Computed values

Task: estimate the r²SCAN result for MgPd8 in I4/mmm.
Answer: magnetization M 0.00 μB per atom